Calculated properties

harmonic transition-state theory on rev-vdW-DF2 run on reaction Cu(hfac)(cod)* → Cu(CF3C(O)CC(CF3)O)(cod)* + H* on Al-terminated θ-CuAl2(001) precovered with 21.9 Cu per nm², 1.83 nm² cell, cod: 1,5-cyclooctadiene, hfac: hexafluoroacetylacetonate (remark: this method missed its lab check on clean surfaces' barriers; the barrier may be far too high, as the path may not begin at the reactant's lowest pose; counts from the reactant's rearranged layer; the top may be too high, as its layer is in a higher form than the reactant's; the layer is metastable; may be too fast, as any rise to the separated fragments isn't counted) finished: log10 of the reactive sticking coefficient at 300 °C = 0.0
HSE06 ΔSCF on r²SCAN geometries run on sinoite (disilicon dinitride oxide), complex of carbon substituting for nitrogen and carbon substituting for nitrogen (C_N–C_N), charge +2, atom: C with 1 C at 1.42 Å and 3 Si at 1.88 to 1.94 Å, part of the defect (remark: such values missed their lab check) finished: C 1s core-level shift with respect to C_N in the -1 charge state = 5.54 eV
r²SCAN run on In-Ga-Zn oxide (amorphous, 1:1:4 metal atomic ratio), O atom (bonded to 4 Zn; 3.29 Å from the defect) at an O vacancy holding one H (charge +1; as H on metal; the missing O was bonded to 1 In and 2 Zn; nearest metals Zn at 1.7 Å, Zn at 1.7 Å, Zn at 2.8 Å, In at 3.0 Å and In at 3.3 Å) (remark: not checked against measurements; a learned potential made the glass; includes a lasting rearrangement of the glass; without the cell's charged background, about 0.2 eV higher per unit of positive charge; with the core hole its sign may differ) finished: initial-state O 1s core-level binding energy shift relative to the O average in the defect-free film = -0.54 eV, initial-state contribution to the O 1s binding energy shift, referenced to the same atom with no defect present = -0.18 eV
HISS run on cubic diamond (carbon), complex of the hydrogen interstitial and substitutional arsenic (H_i–As_C), M_tot = 1 μ_B at q = +1, M_tot = 0 μ_B at q = 0, metastable state at q = +1 (remark: the pair isn't bound at some charges) finished: mass-weighted lattice relaxation ΔQ between the +1 and 0 charge states = 1.03 amu^½ Å, maximum ionic displacement between the +1 and 0 charge states = 0.11 Å
HSE06 ΔSCF on r²SCAN+rVV10 geometries run on fluorinated monoclinic HfO2(-111), with 18.3 F per nm², O atom (bonded to H and O, and to Hf of the surface; donating an H bond to F) of intact adsorbed H2O2, coverage 0.76 per nm² (remark: its lab check passed, but had no case like this; the surface is metastable, as it has a lower form; a bond of the surface opens; less sure, as electrons probably drifted into a level that the hole pulls down) finished: O 1s core-level binding energy (CLBE, from the surface's pre-adsorption vacuum level, aligned to one measured peak) = 541.61 eV, XPS chemical shift of O 1s from the substrate component = 3.66 eV
RPBE-D3//r²SCAN+rVV10 run on SiH3(NMe2) adsorbed on zinc-blende ZnS(110), with one H2S for each top Zn, a third of them split into SH and H, adsorbed without dissociation, 0.82/nm² (remark: not checked against measurements; the surface is metastable, as it has a lower form; at best metastable, as a reacted form is lower in r2SCAN+rVV10) finished: binding energy to the surface (negative if bound) = -0.53 eV
r²SCAN run on amorphous In-Zn oxide (In:Zn = 2:1), Zn atom (bonded to 4 O; 2.39 Å from the defect) at interstitial H (charge -1; as a hydroxyl; nearest metals Zn at 2.4 Å, In at 2.8 Å, In at 2.9 Å, In at 3.0 Å and In at 3.1 Å) (remark: not checked against measurements; a learned potential made the glass; metals trap two of the electrons, and in HSE06 such forms are almost never as stable as charge +1; without the cell's charged background, about 0.2 eV higher per unit of positive charge; with the core hole its sign may differ) finished: initial-state Zn 1s core-level binding energy shift relative to the Zn average in the defect-free film = 0.10 eV, initial-state contribution to the Zn 1s binding energy shift, referenced to the same atom with no defect present = 0.09 eV
r²SCAN+rVV10//rev-vdW-DF2 run on elementary step HCOOH* → CHOH* + O* on Br-covered Mo(321) with 6.3 preadsorbed Br atoms per nm², supercell area of 1.11 nm² (remark: the same calculation in rev-vdW-DF2 missed its lab check on clean surfaces' barriers) finished: reaction barrier measured from the adsorbed reactant = 0.42 eV, reverse Ea relative to isolated adsorbed products = 1.65 eV, change in apparent activation energy relative to the clean surface, both measured from the gas phase = 0.81 eV
LAK + Landauer transport run on fcc-Ir bicrystal with interstitial O at the asymmetric Σ27 (1 -4 1)/(-11 -4 5) interface, 35.4° misorientation, ML-potential energy ranking 88 of 123 (1 = lowest energy), solute loading 1.06 atoms per nm² (remark: the same calculation in r2SCAN missed its lab check on pure metals' clean boundaries) finished: solute-induced increase in specific grain boundary resistance = 0.043 fΩ m², resistance-area product = 0.692 fΩ m², mean reflection coefficient for electrons arriving from the (1 -4 1) grain = 58.5 %, mean reflection coefficient for electrons arriving from the (-11 -4 5) grain = 57.7 %, Landauer conductance per unit cross-sectional area = 0.8396 ×10¹⁵ S/m²
PBEsol + defect scattering theory run on titanium disilicide in Fddd, Cl on Si's site near Si on Ti's site, cell axes in order of increasing length a, b, c (remark: not checked against measurements) finished: orientationally averaged specific residual resistivity (dilute limit) = 35.2 μΩ cm per at.%
r²SCAN ΔSCF on r²SCAN+rVV10 geometries run on β-Si3N4 (0001) covered by 6.0 F and 6.0 NH per square nanometre, O atom (bonded to N and Si of the surface) of adsorbed atomic O, areal coverage of 0.67 per square nanometer (remark: not checked against measurements; a bond of the surface opens) finished: O 1s CLS relative to O coordinated to 2 H in an isolated H2O molecule = -2.15 eV, O 1s binding-energy shift excluding final-state relaxation, relative to O coordinated to 2 H in gaseous H2O = 1.10 eV, electronic relaxation part of the oxygen 1s XPS shift, referenced to O attached to 2 H in H2O vapour = -3.25 eV
r²SCAN run on GaP:Zn (F-43m, N_Zn = 7.7×10²⁰ cm⁻³, 3.12% of Ga sites), periodic dopants in the neutral charge state, lattice vectors of the r2SCAN-relaxed undoped host, spin-orbit effects omitted (remark: the same calculation in HSE06 missed its lab check) finished: Drude effective mass for an equal density of holes in the rigid bands of the undoped host = 0.456 m_0, unscreened ħω_p (undoped host, rigid bands, same hole concentration) = 1.53 eV